DFT results

When the reaction of H3PO4 with the tin silicate model compound Sn(OH)3-OSi(OH)3 to break the Sn–O bond under aqueous conditions (3 added explicit waters, c(etchant) = 1 mol/L, via initial addition of the new group to the metal) is calculated with PBE0-D3(BJ)/SMD//B3LYP-D4 (remark: this method missed its lab check; includes the metal's uptake of water; the metal may hold too few waters; forms with a further bridge, which can be much lower, were left out), the G(reactant complex) − G(separated reactants) at 25 °C is -37.9 kJ/mol, the activation free energy ΔG‡ from the isolated reactants to TS1 at 25 °C (H transfer with formation of the Sn-O bond) is -12.5 kJ/mol and the Gibbs free energy change from the separated reactants to the product complex at 25 °C is -58.5 kJ/mol.
When the band of the umbrella of CH3 bonded to Si (3 modes per cell) at the reacting site after the step SiMe3(NMe2) → SiMe3* + NMe2* on θ_O = 0.5 ML on Mo(110), threefold hollow sites, (2×1) (A_cell = 1.1 nm²) is calculated with r²SCAN+rVV10 (remark: not checked against measurements; the product may have lower forms), the infrared intensity per cell for polarization perpendicular to the surface is 13 km/mol.